First-principles data

- AlN, Si_Al–Ti_Al, charge 0, spin 1, about C1 symmetry, nucleus: Al with 4 N at 1.84 to 1.90 Å, 3.16 Å from the atom with the most spin: HSE06 ²⁷Al C_Q -3.64 MHz, EFG asymmetry parameter η 0.59, integrated spin magnetization in the atom's Voronoi volume 0.008 electrons, spin-up minus spin-down s occupation in the atom's PAW sphere 0.002 electrons, local p-channel spin population (PAW-sphere projection) 0.003 electrons, d-projected spin magnetization within the atom's PAW sphere 0.001 electrons
- α-Al₂O₃, Hf_Al–Va_O, charge -2, spin 1/2, about C1 symmetry, nucleus: Al with 3 O at 1.78 to 1.88 Å, 2.57 Å from the atom with the most spin: DD-PBE0 on HSE06 geometries ²⁷Al C_Q -15.3 MHz, integrated spin magnetization in the atom's Voronoi volume 0.052 electrons
- hafnon (HfSiO₄), Al_Si–N_O, charge +3, spin 1/2, about C1 symmetry, nucleus: Al with 4 O at 1.70 to 1.81 Å, part of the defect, 2.91 Å from the atom with the most spin: HSE06 ²⁷Al C_Q -13.9 MHz, EFG asymmetry parameter η 0.68, integrated spin magnetization in the atom's Voronoi volume 0.000 electrons
- rutile GeO2 (P42/mnm), Al on Ge's site next to Al on Ge's site, charge -1, spin 1/2, about Cs symmetry, nucleus: Al with 6 O at 1.84 to 1.97 Å, part of the defect, 1.97 Å from the atom with the most spin: PBEsol on HSE06 geometries ²⁷Al C_Q -4.37 MHz, integrated spin magnetization in the atom's Voronoi volume -0.004 electrons
- β-Ga₂O₃, Al_Ga–Li_Ga, charge 0, spin 1, on the Ga site with 4 O at a mean 1.84 Å and the Ga site with 6 O at a mean 2.00 Å, about C1 symmetry, nucleus: Al with 6 O at 1.88 to 1.99 Å, part of the defect, 3.65 Å from the atom with the most spin: PBEsol on HSE06 geometries ²⁷Al C_Q 2.78 MHz, integrated spin magnetization in the atom's Voronoi volume -0.005 electrons
- HfZrO₄ (Pc, monoclinic), Al_Hf–Al_Zr, polar orthorhombic phase, Hf and Zr in alternate (001) planes, charge -1, spin 1/2, about C1 symmetry, nucleus: Al with 6 O at 1.85 to 1.99 Å, part of the defect, 1.99 Å from the atom with the most spin: DD-PBE0 on HSE06 geometries (remark: this charge is never the stable one) ²⁷Al C_Q -5.79 MHz, integrated spin magnetization in the atom's Voronoi volume -0.008 electrons